Simulation summary

crystal	symmetry	system	lab value	method	remark	strong-absorption onset (α = 10 μm⁻¹) [eV]	reflectance at 589 nm [%]	RI at 589 nm	k at 589 nm	RI at 193 nm	k at 193 nm
POCl3	Pmn21	at 3 GPa	-	rev-vdW-DF2	-	4.993	9.753	1.908	0.000	2.318	0.538
Bi2LaGaO6	R3	on the lattice of Bi2LaAlO6	-	DFT-PBEsol	-	3.045	22.10	2.775	0.000	1.899	1.691
SrMg₃Ge₈O₂₀	Pm, No. 6	-	-	DFT-r2SCAN	-	4.947	9.848	1.915	0.000	2.109	0.376
zinc blende MgSe	-	+3% biaxial strain in the (001) plane, other dimensions held	unstrained MgSe (phase not stated): refractive index = 2.44 (at 589 nm)	DFT-HSE06	-	4.534	13.15	2.138	0.000	2.583	1.931
BaSc2Te4O12	P-1	-1.2% uniaxial strain along [100]	-	DFT-PBEsol	-	3.663	14.78	2.249	0.000	1.969	1.373
LiAg₂Cl₃	Fmmm, No. 69	-	-	DFT-PBEsol	doubtful: it relaxed to a cell whose proportions differ from the given one's by over 8%	3.487	15.66	2.310	0.000	2.020	0.816
MgAl2SnO6	P-3m1	-	-	HSE06+D3	-	6.314	6.840	1.708	0.008	1.926	0.174
MgTiO₃	R3̄c, No. 167	-	MgTiO3 (geikielite (hexagonal), R-3): refractive index = 2.19 (mean index)	DFT-r2SCAN	-	3.251	18.24	2.491	0.000	2.036	1.067
NaZrPO₅	C2/c, No. 15	-	-	DFT-HSE06	-	6.384	7.171	1.732	0.000	2.387	0.186
Fr₂TeCl₆	Fm3̄m, No. 225	+2.4% biaxial strain in the (110) plane	-	DFT-PBEsol	-	2.949	14.92	2.259	0.000	1.435	0.141
CaLa₂HfO₆	P6̄m2, No. 187	-	-	DFT-r2SCAN	-	5.064	12.28	2.079	0.015	2.582	0.988
ordered Sn₀.₆₂₅Ge₀.₃₇₅O	I4mm, No. 107	on the lattice of Pb5Ge3O8	-	DFT-r2SCAN	-	2.830	23.15	2.855	0.016	1.418	1.247